Compound & Symmetry & System & Method & Energy relative to the unstrained cell [meV/atom] & Mean in-plane stress, positive in tension [GPa] \\
\hline
2H-S₂Sn & P3̄m1, no. 164 & -1.6% (101̄0) biaxial strain & CHGNet 0.3.0+D3(BJ) (machine-learned potential) & 2.006 & -1.005 \\